Simulation summary

When an extra Al atom in amorphous SiBCN with 8% H (mean over cells' lowest sites) is calculated with HSE06 on r²SCAN geometries (remark: not checked against measurements; the glass is a bond-switching model; the guest binds to a flaw of the glass in some cells; a charge between them is left out, as it didn't stay on the guest), the (+3/+1) level relative to the valence band maximum is 0.48 eV.
When MoCl5 adsorbed on a full inhibitor layer of pyridine (bound by pyridine → C5H4N* + ½ H2; 4.7 per nm²), less one molecule per cell, on clean W(110) (surface cell area 1.48 nm²) is calculated with transition-state theory on r²SCAN+rVV10 (remark: not checked against measurements; the inhibitors move aside, over an unknown barrier; with estimated vibrations), the Arrhenius E$_{des}$ for intact molecular desorption at 400 °C is 4.72 eV, the log10 of the pre-exponential factor for molecular desorption in s⁻¹ at 400 °C is 18.7, the lg(k$_{des}$/s⁻¹), molecular desorption, T = 250 °C is -26.8, the lg(k$_{des}$/s⁻¹), molecular desorption, T = 400 °C is -16.7 and the lg(k$_{des}$/s⁻¹), molecular desorption, T = 550 °C is -10.2.
We ran B3LYP-D4/C-PCM with no outer waters on aqueous [Ru(NO3)(H2O)5]⁺ (octahedral, singlet, ligand bound by 1 O; ligand, in any protonation state: nitrate) and found that its d(O–H) of the most positively charged hydrogen is 0.972 Å, its zero point energy E$_{ZP}$ is 374.6 kJ/mol and its ruthenium coordination number (CN) is 6.
When the reaction Al-N + H2O → Al-OH + H-N of one molecule with one Al-N bond in Al$_{3}$O$_{3}$N (amorphous) (at one 1.88 Å bond picked for a low product, with the attacked Al bonded to 4 O and 1 N, and the leaving N to 4 Al at angles of 89°, 109° and 110° to the bond) is calculated with PBE0-D3(BJ) on r²SCAN+rVV10 geometries (remark: the same calculation in r2SCAN+rVV10 missed its lab check on reaction energies; a learned potential made the glass; other bonds change too; the search is unsure in glasses with a metal; the molecule splits at another bond first; the attacked bond doesn't fully break), the reaction energy ΔE referenced to the isolated molecule and the bare glass, negative if favorable is -1.19 eV.
We ran transition-state theory on PBEsol with r²SCAN+rVV10's prefactor on a lone Cu ad-atom on Ta(100) (remark: the same calculation in r2SCAN+rVV10 missed its lab check on barriers) and found that its adatom hop rate per path along the easy diffusion direction at 25 °C is 0.56 s⁻¹, its adatom hop rate per path along the easy diffusion direction at 100 °C is 200 s⁻¹, its adatom hop rate per path along the easy diffusion direction at 250 °C is 160000 s⁻¹ and its adatom hop rate per path along the easy diffusion direction at 400 °C is 6.8e+06 s⁻¹.
When the reaction N-H* + HfCp2Cl2 → N-Hf(C5H5)2Cl* + HCl (HfCp2Cl2 = dichlorobis(cyclopentadienyl)hafnium) at a full inhibitor layer of acetic acid (bound by AcOH + NH2* → C2H3O2* + NH3; 4.3 per nm²) on amorphous Si$_{3}$N$_{4}$ with surface densities of 4.3 NH$_{2}$ and 4.3 NH per nm² (surface cell area 1.16 nm²) is calculated with r²SCAN+rVV10 (remark: a spectator ligand has slipped on or left its metal; one patch of a glass that a learned potential made; the slab has a lower form), the reacting H···Cl separation at the transition state is 1.44 Å, the reacting Hf···N separation at the transition state is 2.16 Å, the reacting N···H separation at the transition state is 1.53 Å and the reacting Hf···Cl separation at the transition state is 3.58 Å.
We ran r²SCAN-D4/SMD//B3LYP-D4 with 12 explicit outer waters on the loss of H⁺ from C$_{6}$H$_{6}$O$_{3}$ to give C$_{6}$H$_{5}$O$_{3}$⁻ in water (ligand, in any protonation state: maltolate) (remark: the method's mean absolute error on like measurements is 2.0 log units) and found that its ionisation constant pKa at 25 °C is 4.7.
We ran r2SCAN on a Zn atom (neighbours O at 1.80, 1.92 and 2.01 Å; nearest metal Ga at 3.08 Å; 2.19 Å from the defect) at an O vacancy holding one H (charge 0; as H on metal; the missing O was bonded to 2 In and 1 Ga; nearest metals In at 2.0 Å, Zn at 2.2 Å, Zn at 2.6 Å, Zn at 2.7 Å and Ga at 2.9 Å) in amorphous InGaZnO4 (cooled at 270 K/ps) (remark: not checked against measurements; a learned potential made the glass; it may ionize in a larger cell; the isotropic part lacks core polarization) and found that its ⁶⁷Zn Fermi contact coupling constant is -2.5 MHz, its ⁶⁷Zn hyperfine principal value (smallest in magnitude) is 0.8 MHz, its intermediate-magnitude principal value of the ⁶⁷Zn hyperfine tensor is -3.1 MHz and its largest-magnitude principal value of the ⁶⁷Zn hyperfine tensor is -5.1 MHz.
We ran CCSD(T)//ωB97X-D3(BJ) on the gas-phase ion-pair formation e⁻ + RhMeCl2 → RhMeCl⁺ + Cl⁻ + e⁻ (remark: not checked against measurements; a ground state's spin is unsure) and found that its thermochemical reaction threshold ΔE(0 K) is 8.21 eV.
We ran RPBE//rev-vdW-DF2 on the reaction CH$_{3}$C(CH)NC(CH$_{3}$)NC(CH$_{2}$)CH$_{2}$* + O* → CH$_{3}$C(C)NC(CH$_{3}$)NC(CH$_{2}$)CH$_{2}$* + OH* on the Cu(111) surface and found that its E$_{TS}$ − E$_{IS}$, with the reactants adsorbed separately as the initial state is 1.50 eV.
When an O atom (bonded to 4 Zn; 2.91 Å from the defect) at interstitial H (charge -1; as H on metal; nearest metals Zn at 1.6 Å, In at 2.0 Å, Zn at 3.0 Å, Ga at 3.1 Å and Zn at 3.2 Å) in amorphous In-Ga-Zn oxide (In:Ga:Zn = 5:1:6) is calculated with r2SCAN (remark: not checked against measurements; a learned potential made the glass; usually not the lowest form at this charge; without the cell's charged background, about 0.2 eV higher per unit of positive charge; with the core hole its sign may differ), the initial-state oxygen 1s core-electron binding energy minus its mean value in the film without defects is -0.22 eV and the initial-state O 1s core-level binding energy shift relative to the same atom in the defect-free structure is -0.06 eV.
We ran CCSD(T)//ωB97X-D3(BJ) on the gas-phase dissociative electron attachment e⁻ + Mo(NtBu)H → Mo(NtBu) + H⁻ (remark: not checked against measurements; some of this molecule's thresholds have a large triples correction; a ground state's spin is unsure; spin-contaminated) and found that its thermochemical reaction threshold ΔE(0 K) is 2.17 eV.
When an O atom (bonded to 1 In and 2 Zn at 1.87 to 2.03 Å) in a-InZnO (In:Zn = 1:3) (pristine, quenched model 3) is calculated with LAK on r²SCAN geometries (remark: such values missed their lab check; a learned potential made the glass), the ¹⁷O quadrupolar coupling constant C_Q is 3.20 MHz.
We ran optB88-vdW//rev-vdW-DF2 on the elementary step SiICH$_{3}$* + * → CH$_{3}$* + SiI* on Si-terminated Mo$_{3}$Si(110) (remark: not checked against measurements) and found that its reaction energy E$_{rxn}$, non-interacting separate adsorbates is 0.39 eV.
When the gas-phase DEA reaction CHF$_{2}$O + e⁻ → CHF$_{2}$ + O⁻ (parent molecule: difluoromethoxy radical) is calculated with B2GP-PLYP-D3(BJ)//ωB97X-D3(BJ) (remark: not checked against measurements), the thermochemical reaction threshold ΔE(0 K) is 2.74 eV.
When the reaction SiH4* + Cl* → SiH3* + HCl* on Rh(111) precovered with 4.0 Cl per nm² (1.01 nm² cell) is calculated with harmonic transition-state theory on r²SCAN+rVV10//rev-vdW-DF2 (remark: the same calculation in rev-vdW-DF2 missed its lab check on clean surfaces' barriers; an adsorbed state may be short-lived; it may split as it lands; the saddle has no imaginary mode on a rigid slab; a lower path, on which other bonds change too, may exist; DFT didn't follow the whole path; the slab's lower magnetic state isn't used), the log10 of the forward reaction rate per site in s⁻¹ at unit coverages and 200 °C is 9.5, the log10 of the forward reaction rate per site in s⁻¹ at unit coverages and 300 °C is 10.0 and the log10 of the forward reaction rate per site in s⁻¹ at unit coverages and 400 °C is 10.3.
When the etch step (*Ge)GeF3 + HF(g) + H2O(g) → *GeH + GeF4(g) + H2O(g) (HF breaking the last Ge-Ge back bond, with H2O as the proton's relay; once the site has reacted with 2 HF) on Ge(100)-(2×1), with one H on each dimer atom (1.28 nm² cell) is calculated with r²SCAN+rVV10, the Ge-F distance at the transition state (a bond that the reaction forms) is 1.83 Å, the O-H distance at the transition state (a bond that the reaction forms) is 1.00 Å, the Ge-H distance at the transition state (a bond that the reaction forms) is 1.87 Å, the fluorine–hydrogen separation in the transition state for the bond that breaks is 1.61 Å, the oxygen–hydrogen separation in the transition state for the bond that breaks is 1.32 Å and the TS bond distance of the Ge–Ge bond cleaved in the reaction is 3.03 Å.
When the band of the symmetric Mo-O stretch of O bonded to Mo (one mode per cell) at the reacting site after the step Si-H* + MoO2Cl2 → Si-MoO2Cl* + HCl on Si(110) with 100% of its topmost atoms present as Si–H (one H each) (1.3 nm² surface cell) is calculated with r²SCAN+rVV10 (remark: the product may have lower forms), the harmonic frequency is 1010 cm^-1 and the vibrational wavenumber in the harmonic approximation with hydrogen exchanged for deuterium is 1010 cm^-1.
When the reaction Co(EtCp)* + O* → Co* + cyclo[C(CH2CH3)(O)CHCHCHCH]* on Co(0001) is calculated with optB88-vdW//rev-vdW-DF2 (remark: this method puts whole depositions too far uphill), the reaction energy E$_{rxn}$, non-interacting separate adsorbates is 1.43 eV.
When sulfur in an interstitial position in RuAl (ruthenium aluminide) (space group Pm$\bar{3}$m) (lowest-energy site, S coordinated by 2 Al and 4 Ru) is calculated with r2SCAN (remark: rough, from a coarse k-mesh), the V$_{rel}$ is 20.5 Å³.
When a (100) superlattice of anatase TiO2 and SnO2 (1 and 1 cation planes in turn, stress-free) is calculated with r²SCAN+rVV10 (remark: not checked against measurements), the energy relative to 0.5 anatase TiO2 + 0.5 rutile SnO2 is 235.3 meV per formula unit.
When the initial uptake of tricarbonyl(trimethylenemethane)ruthenium after the inhibitor acetic acid (100 Pa; a full layer wherever it stays) on Si(100)-(2×1), with one H on each dimer atom versus amorphous SiO2 with 4.1 OH per nm² (precursor at 10 Pa) is calculated with transition-state theory on rev-vdW-DF2//r²SCAN+rVV10 (no better than guessing on published processes) (remark: this method missed its lab check on sticking probabilities; first steps on ideal surfaces, not a film's selectivity; one patch of a glass that a learned potential made; the limits are for a further step that takes 1 s or no time; the reference surface relaxed to a lower form; the slab has a lower form; this approach missed its lab check on selectivity; uptake on H-terminated Si is rough; uptake on SiO2 may be too high), the log10 relative uptake rate (H-terminated Si vs. SiO$_{2}$, 150 °C, lower limit) is 2.9 and the upper bound of log₁₀ of the uptake rate on hydrogen-terminated silicon relative to SiO$_{2}$ at 150 °C is 4.2.
We ran ωB97M-V/SMD//B3LYP-D4 on the reaction Si(SiH$_{3}$)$_{2}$(OH)-SiH$_{3}$ + H2O (Si-Si cleavage, aqueous, Si cluster model) (associative reaction in pure water with 4 more waters included explicitly) (remark: this method missed its lab check) and found that its ΔG of the reactant complex vs. separated reactants (25 °C) is 18.2 kJ/mol, its free energy of TS1 with respect to the isolated reactants at 25 °C (Si–O formation with 2 H transfers) is 97.7 kJ/mol, its G$_{rel}$ of the 1st intermediate (adduct, T = 25 °C, referenced to separated reactants) is 94.9 kJ/mol, its ΔG(separated reactants → adduct Int2) at 25 °C is 99.4 kJ/mol, its Gibbs energy of the third transition state relative to the separated reactants (Si-Si breaks and H transfer, 25 °C) is 102.1 kJ/mol and its relative free energy ΔG of the bond-cleaved intermediate Int3 bearing a new group on the centre at 25 °C (separated reactants taken as zero) is 93.6 kJ/mol.
When the reaction O-H* + Ta(NMe2)5 → O-Ta(NMe2)4* + HNMe2 (Ta(NMe2)5 = pentakis(dimethylamido)tantalum) at a full inhibitor layer of (dimethylamino)trimethylsilane (bound by SiMe3(NMe2) + H* → SiC3H9* + C2H7N; 2.8 per nm²), less one molecule per cell, on amorphous SiO$_{2}$ surface with an OH density of 4.1 nm⁻² (1.45 nm² supercell, gas pressure 10 Pa) is calculated with transition-state theory on optB88-vdW//r²SCAN+rVV10 (remark: not checked against measurements; one patch of a glass that a learned potential made; the slab has a lower form; with estimated vibrations), the Arrhenius activation energy of the reaction from the adsorbed state at 250 °C is 0.64 eV, the base-10 logarithm of the unimolecular rate constant from the adsorbed state in s⁻¹ at 250 °C is 5.1, the log10 of the reverse rate constant in s⁻¹ at 250 °C is 7.2 and the decadic logarithm of the reaction probability per incident molecule at 250 °C is -6.0.
When gaseous CH3CHNCH3 (10 Pa mixed with 100 Pa of N$_{2}$) is calculated with unimolecular rate theory on r²SCAN-D4//PBE0-D3(BJ) (remark: the same calculation in ωB97M-V missed its lab check on main-group rates; faster routes may be missing), the log10 of the upper limit to the total single-step unimolecular decomposition rate in s⁻¹ at 100 °C is -20.5, the log10 of the upper limit to the total single-step unimolecular decomposition rate in s⁻¹ at 200 °C is -12.3, the log10 of the upper limit to the total single-step unimolecular decomposition rate in s⁻¹ at 300 °C is -7.1, the log10 of the upper limit to the total single-step unimolecular decomposition rate in s⁻¹ at 400 °C is -3.6 and the temperature at which the upper bound on the total single-step unimolecular decomposition rate constant reaches 0.01 s⁻¹ is 460 °C.
We ran HSE06 ΔSCF on r²SCAN geometries on hydrogen in an interstitial position next to fluorine at the oxygen position in m-zirconia (charge 0, on the O site with 3 Zr at 2.05 to 2.16 Å, atom: Zr with 1 H at 2.01 Å, 6 O at 2.10 to 2.26 Å and 1 F at 2.20 Å, 2.0 Å from the defect) (remark: such values missed their lab check, which had only other elements) and found that its Zr 3d XPS chemical shift relative to the defect-free host is -0.12 eV.
When Sn–O bond scission in Sn(OH)$_{2}$F-OSn(OH)$_{3}$, a molecular model of SnO$_{2}$, via acidic hydrolysis with H$_{3}$O⁺ in water (hydrolysis reaction, 3 additional explicit waters, etchant concentration 1 mol/L) is calculated with ωB97M-V/C-PCM//B3LYP-D4 (remark: this method missed its lab check; includes the metal's uptake of water; the metal may hold too few waters; forms with a further bridge, which can be much lower, were left out), the ΔG of the reactant complex vs. separated reactants (25 °C) is -91.9 kJ/mol, the Gibbs free energy of activation for Sn–O bond cleavage at 25 °C relative to the separated reactants is -42.6 kJ/mol and the relative free energy of the product complex (PC) at 25 °C, with the sum of the isolated reactants set to zero is -79.2 kJ/mol.
When the 180° domain wall parallel to (11$\bar{2}$0) in LiI (wurtzite, P6_3mc) (armchair IDB, +3% biaxial strain in the c-plane) is calculated with r²SCAN+rVV10, the average lithium bond length within a domain is 2.785 Å, the mean bond distance around Li atoms at the domain wall is 2.790 Å and the average Li bond length in the activated state for wall propagation is 2.782 Å.
We ran binary-encounter-Bethe (BEB) theory on Hartree-Fock orbitals with an ωB97M-V threshold on gaseous TaCl3(OMe) (name: trichloro(methoxo)tantalum) (remark: not checked against measurements; Hartree-Fock's electronic state may differ from DFT's) and found that its total electron-impact ionization cross section at 50 eV is 15.9 Å², its total electron-impact ionization cross section at 70 eV is 17.0 Å², its total electron-impact ionization cross section at 100 eV is 16.6 Å², its total electron-impact ionization cross section at 200 eV is 13.2 Å², its total electron-impact ionization cross section at 500 eV is 7.79 Å² and its total electron-impact ionization cross section at 1000 eV is 4.73 Å².
When the band of the antisymmetric deformation of CH3 bonded to O (6 modes per cell) at the reacting site after the step O-H* + Hf(OMe)4 → O-Hf(OMe)3* + MeOH on hydroxylated α-Al$_{2}$O$_{3}$(0001) slab bearing 15.3 bridging OH per square nanometer of surface (1.4 nm² surface cell) is calculated with rev-vdW-DF2 (remark: such values missed their lab check in r2SCAN+rVV10; the product may have lower forms), the intensity-weighted band centre (harmonic) is 1440 cm^-1.
When SiH2 adsorbed on bare CoSi2(111), ending in a Si-Co-Si trilayer (coverage 0.91 per nm², intact) is calculated with r²SCAN+rVV10 (remark: not checked against measurements), the adsorption energy E$_{ads}$ (negative = exothermic) is -3.94 eV.
When aluminum at the gallium position in alpha-gallium oxide is calculated with r²SCAN with HSE06 band edges, the max. stable charge state q is 1 e and the minimum stable charge state is 0.00 e.